Computed values

Calculations on polar orthorhombic (Pca21) ZrO2 with Gd on 6.25% of the cation sites and Nb on 6.25% of the cation sites (stress-free, one quasi-random Zr28Gd2Nb2O64 cell, uniform polarization reversal with oxygen crossing the cation planes, through Pbcm) with PBEsol (remark: the same calculation in r2SCAN+rVV10 missed its lab check; real films switch at far lower fields) yield an ideal coercive field from the steepest point of the switching energy profile, forward of 14.2 MV/cm and an intrinsic coercive field from max. dE/dP along the path, backward switching of 14.2 MV/cm.
With PBEsol on rescaled r2SCAN geometries, we obtain for a free-standing 0.8 nm thick (0001) film of MoP [#187] (5 atomic layers, both faces Mo-terminated, with 5.5 H atoms/nm² adsorbed in an ordered layer on the top face) (remark: functionals differ widely on its moments) a Fermi-level DOS normalized per conductor atom of 1.38 states/(eV atom).